Simulation summary

transition structure of aqueous-phase In-N bond cleavage in In(OH)2(H2O)-NHIn(OH)2(H2O), a cluster representing InN, by OH⁻, 3 further explicit waters, etchant at 1 mol/L, hydrolysis; at this point: In-N breaks and H transfer | ωB97M-V/SMD//B3LYP-D4 | In-N WBO (bond to leaving group) 0.12 | IAO atomic charge at the In centre 1.54 e | IAO partial charge of the leaving nitrogen atom -1.03 e